Q: What does r2SCAN+rVV10 give for a Cl atom (in CH3AlCl2; bonded to Al, and to Ti of the surface; one of 2 alike) of reacted AlMeCl2 (inserted into a surface bond) on pristine C54 TiSi2(001) (adsorbed at an areal density of 0.64/nm²) (remark: the thin slab distorts; the surface is metastable, as it has a lower form; other products may be lower)?
A: The d(Cl–Al) is 2.32 Å, the interatomic distance of the Cl-Ti bond (adsorbate to substrate) is 2.55 Å and the Δz above the uppermost heavy atom of the adsorbate-free surface is 2.5 Å.

Task: estimate the PW6B95-D3(BJ)//ωB97X-D3(BJ) result for the product complex of the gas-phase protolysis MoO2(acac)2 + HI → MoO2(acac)I + Hacac (singlet; Hacac: acetylacetone (enol), acac: acetylacetonate) (remark: not checked against measurements).
Answer: H(298 K) − ΣH(free reactants, 298 K) -48.0 kJ/mol

Q: What does r2SCAN+rVV10 give for the reaction CH4(g) + H* → CH3* + H2(g) (exchange with a surface group; the two bonds swap partners) at a surface C atom on H-covered 4H-SiC(000-1) (0.98 nm² cell) (remark: its k-points omit Γ, so the gap may be too wide)?
A: The ε_HOMO of the starting slab relative to the vacuum level is -4.18 eV and the E_LUMO − E_vac of the slab before reaction is -0.94 eV.

Task: estimate the G0W0@ωB97X-D3(BJ)//ωB97X-D3(BJ) result for gaseous Sc(NH2)(OEt)2 (name: amidodiethoxoscandium) (remark: not checked against measurements).
Answer: electron binding energy of occupied level 1, numbered downward from the highest with degenerate levels taken together 9.0 eV, electron binding energy of occupied level 2, numbered downward from the highest with degenerate levels taken together 10.1 eV, electron binding energy of occupied level 3, numbered downward from the highest with degenerate levels taken together 10.3 eV, electron binding energy of occupied level 4, numbered downward from the highest with degenerate levels taken together 12.1 eV, electron binding energy of occupied level 5, numbered downward from the highest with degenerate levels taken together 13.1 eV and electron binding energy of occupied level 6, numbered downward from the highest with degenerate levels taken together 13.5 eV

Task: estimate the r2SCAN result for an In atom (bonded to 4 O and 1 H; to 5 O without the defect; 2.12 Å from the defect) at an O vacancy holding two H (charge +2; as one H on metal and a hydroxyl; the missing O was bonded to 3 In; nearest metals In at 2.1 Å, In at 2.1 Å, In at 2.2 Å, In at 3.0 Å and In at 3.5 Å) in amorphous In-Ga-Zn-O (In:Ga:Zn = 4:1:1) (remark: such values missed their lab check, which had only other elements; a learned potential made the glass; the structure isn't a minimum in HSE06).
Answer: ¹¹⁵In nuclear quadrupole coupling constant (C_Q) -238 MHz and electric field gradient asymmetry parameter 0.68

Task: estimate the r2SCAN result for a N_P-S_P pair in zincblende indium phosphide (charge state +1) (remark: such values missed their lab check, which had only other elements; one k-point can split like atoms by about 0.3 eV).
Answer: P 2p core-electron binding energy shift ΔCEBE referenced to defect-free bulk (initial-state model, mean of 3 atoms at a distance of 5.4 Å from the defect centre) 0.17 eV

Task: estimate the PBEsol result for a 3-atom Zn cluster on bare ZrN(100) (lowest form found, unreacted with the surface) (remark: the same calculation in r2SCAN+rVV10 missed its lab check; the program warned about an electronic state).
Answer: E_detach (one atom to an isolated adatom) 0.44 eV

Q: What does LC-ωPBE-D3(BJ)/SMD//B3LYP-D4 with no outer waters give for the aqueous conversion of [Zr(C2O4)2(OH)(H2O)3]⁻ (dodecahedral, singlet, ligand bound by 4 carboxyl O) to [Zr(C2O4)2(OH)(H2O)]⁻ (octahedral, singlet, ligand bound by 4 carboxyl O) (balanced by liquid water; ligand, in any protonation state: oxalate) (remark: not checked against measurements)?
A: The change in standard Gibbs free energy at 25 °C is -4.6 kJ/mol.

Q: What does HSE06+rVV10 on r2SCAN+rVV10 geometries give for one Al atom on free-standing pristine monolayer 1H-WSe2, at 4% biaxial tension (remark: not checked against measurements; at its deepest site the atom has taken the place of one W, which it pushed off)?
A: The barrier to cross the sheet from its most stable binding site is 2.01 eV.

Task: estimate the r2SCAN ΔSCF on r2SCAN+rVV10 geometries result for an N atom (bonded to C and W, and to Cu of the surface) of intact adsorbed W(NtBu)2(NMe2)2 on bare Cu(111) (coverage 0.67 per nm²) (remark: its lab check passed, but had no case like this).
Answer: N 1s binding energy (referenced to the Fermi level, calibrated to one measured line) 397.57 eV

Task: estimate the r2SCAN result for Si3Ge (P-4m2) with Ga on 0.694% of the Si sites (2.5×10²⁰ cm⁻³) (ordered alloy, periodic array of neutral dopants, site beside 2 Si and 2 Ge, at the undoped r2SCAN lattice, site symmetry mm2, no spin-orbit coupling) (remark: not checked against measurements; another form is close in energy, and other methods may prefer it).
Answer: energy of the conduction valley at 0.33 along Γ→Z above the CBM, undoped host 0.189 eV and doping-induced change in the energy of the electron valley at 0.33 along the Γ→Z line above the conduction band edge -0.002 eV

Task: estimate the PW6B95-D3(BJ)//ωB97X-D3(BJ) result for the gas-phase protolysis GeH3NH2 + NH3 → GeH2(NH2)2 + H2 (remark: the same calculation in ωB97M-V missed its lab check on activation energies).
Answer: enthalpy of the singlet transition state relative to the separated reactants at 298 K 177.0 kJ/mol